{"formula": "LuZrGe4", "sg": "Amm2", "case": "(113) surface", "xc": "DFT (r2SCAN)", "E_surf [J/m²]": 1.25}
{"formula": "Zr3Al2N", "sg": "P4132", "xc": "DFT (r2SCAN)", "modulus of rigidity [GPa]": 92, "tensile modulus [GPa]": 228}
{"formula": "Mo2TeS3", "sg": "P3m1", "xc": "vdW-DF-cx", "formation enthalpy [eV per atom]": -0.75}
{"formula": "sulvanite-type copper niobium sulfide", "case": "temperature: 300, carriers: holes, doping: 19", "xc": "DFT (r2SCAN)", "μh (AMSET, 300 K, second-best axis) [cm²/(V s)]": 220, "ratio of POP to total scattering rate for holes in the pristine crystal at room temperature [%]": 86, "polar optical phonon scattering rate of holes in the pure crystal at room temperature [per ps]": 6.3, "μh (p = 10¹⁹ cm⁻³, 300 K, AMSET) [cm²/(V s)]": 45, "AMSET electrical conductivity at room temperature for a hole concentration of 10¹⁹ cm⁻³ [S/cm]": 72, "AMSET best-axis power factor S²σ at optimal hole doping at room temperature [μW/(cm K²)]": 22.0}
{"formula": "Nb3Co", "sg": "Pm-3n", "xc": "DFT (r2SCAN)", "average volume per atom [Å³ per atom]": 16.3}
{"formula": "AlCu2Se3", "sg": "Cc", "xc": "DFT (r2SCAN)", "bulk modulus B0 [GPa]": 72}
{"formula": "B2DyFe5(1 0 0)", "sg": "Immm", "xc": "DFT (r2SCAN)", "workfunction [eV]": 3.75}
{"formula": "scheelite-type gadolinium vanadate", "xc": "DFT (r2SCAN)", "formation enthalpy [eV per atom]": -3.23}
{"formula": "ordered Mg0.2Cd0.8S", "sg": "I-4", "xc": "DFT (r2SCAN)", "theoretical Kane energy at the minimum direct band gap [eV]": 8.55}
{"formula": "Rb12Au6O", "sg": "R-3", "case": "(21-34) surface", "xc": "r2SCAN+rVV10", "remark": "perhaps lowered by a distortion", "E_surf [J/m²]": 0.19}
{"formula": "BiCoTeO6", "sg": "P-31c", "xc": "r2SCAN+U", "average volume per atom [Å³ per atom]": 12.4}
{"formula": "CaIn2", "sg": "P6_3/mmc", "xc": "DFT (r2SCAN)", "unscreened plasma frequency ωp from the r²SCAN functional [eV]": 2.02, "electrical resistivity of a square nanowire 8 nm wide at room temperature (r2SCAN) [μΩ-cm]": 85.0, "r2SCAN electron-phonon resistivity at 77 K in the Ziman approximation [μΩ-cm]": 5.90, "τ_Drude (300 K, r2SCAN) [fs]": 38.9, "r2SCAN phonon-limited TCR at room temperature [% per K]": 0.349, "resistivity ratio of the least conductive to the most conductive direction at the r2SCAN level": 2.21}
{"formula": "Mg2HgSe3", "sg": "Cmc21", "xc": "DFT (r2SCAN)", "net spin moment [μ_B/atom]": 0.00}
{"formula": "Bi5In5Sn2", "sg": "C2/m", "xc": "r2SCAN+rVV10", "average volume per atom [Å³ per atom]": 28.8}
{"formula": "MnNi8Sc3", "sg": "R3m", "xc": "DFT (r2SCAN)", "ρ [g cm⁻³]": 6.99, "energy above the convex hull of competing phases [meV per atom]": 0, "cohesive energy Ec [eV per atom]": 4.81, "density of states at the Fermi energy [per eV per atom]": 0.61}
{"formula": "Al7Cu16Tm6(1 1 0)", "sg": "Fm-3m", "xc": "DFT (r2SCAN)", "E_surf [J/m²]": 1.56}